3-layer stack of H-MoTe2 in AbA BcB CaC stacking, sites lettered from the bottom, anions in capitals, doped by two symmetric gates, carriers at 300 K, atoms held fixed
functional: rev-vdW-DF2 with spin-orbit coupling
remark: not checked against measurements
share of the carriers on layer 1 from the bottom with 0.3×10¹³ holes per cm²: 0.04
share of the carriers on layer 2 from the bottom with 0.3×10¹³ holes per cm²: 0.21
share of the carriers on layer 3 from the bottom with 0.3×10¹³ holes per cm²: 0.75
share of the carriers on layer 1 from the bottom with 0.3×10¹³ electrons per cm²: 0.41
share of the carriers on layer 2 from the bottom with 0.3×10¹³ electrons per cm²: 0.44
share of the carriers on layer 3 from the bottom with 0.3×10¹³ electrons per cm²: 0.15